DFT results

An O atom (bonded to 1 Ga and 2 Zn; 2.88 Å from the defect) at an O vacancy (charge 0; the missing O was bonded to 1 Ga and 2 Zn; nearest metals Zn at 1.7 Å, Ga at 1.9 Å, Zn at 2.5 Å, Zn at 3.3 Å and Ga at 3.8 Å) in low-density amorphous InGaZnO4 (5.53 g/cm³) was studied in r2SCAN (remark: not checked against measurements; a learned potential made the glass; it may ionize in a larger cell; with the core hole its sign may differ), where its initial-state chemical shift of the O 1s binding energy from its mean in the defect-free film equals -0.72 eV and its change in the atom's initial-state O 1s binding energy on introducing the defect equals -0.12 eV.